Crystal, Symmetry, System, Functional, Remark, Result
VTiCN, P4/mmm, uniaxially strained by +1% along [001], CHGNet 0.3.0 (machine-learned potential), -, energy difference ΔE with respect to the unstrained lattice 0.598 meV/atom; uniaxial tensile stress (negative in compression) 1.741 GPa
BaHfNi4Al6, P6/mmm, -1.2% biaxial strain in the (0001) plane, SevenNet-0 (machine-learned potential), -, energy difference ΔE with respect to the unstrained lattice 3.034 meV/atom; mean in-plane normal stress in the tension-positive convention -2.557 GPa
ordered Si0.75Ge0.25O2, R-3, (0001) plane strained biaxially by +3%, rigid-ion Morse (force field), -, energy difference ΔE with respect to the unstrained lattice 13.54 meV/atom; mean in-plane normal stress in the tension-positive convention 7.984 GPa
Mo3TlTe3, P63/m, -1.5% biaxial strain in the (10-10) plane, SevenNet-l3i5 (machine-learned potential), -, energy difference ΔE with respect to the unstrained lattice 3.312 meV/atom; mean in-plane normal stress in the tension-positive convention -1.333 GPa
zinc blende cadmium(II) sulfide, F-43m, (001) plane strained biaxially by -1%, GGA-PBEsol, -, energy difference ΔE with respect to the unstrained lattice 0.873 meV/atom; mean in-plane normal stress in the tension-positive convention -0.500 GPa
Ba2TiSnO6 (barium titanium tin oxide), P4/mmm, (110) plane strained biaxially by -3%, GGA-PBE, doubtful, energy difference ΔE with respect to the unstrained lattice 27.35 meV/atom
GeSi2O6, C222, +0.8% biaxial strain in the (001) plane, r2SCAN meta-GGA, -, energy difference ΔE with respect to the unstrained lattice 0.725 meV/atom; mean in-plane normal stress in the tension-positive convention 1.000 GPa
Bi2RuFeO6 (bismuth ruthenium iron oxide), R3, (0001) plane strained biaxially by +1%, MACE-MPA-0 (machine-learned potential), doubtful: the reference from which the result counts may be unsound, energy difference ΔE with respect to the unstrained lattice -1.974 meV/atom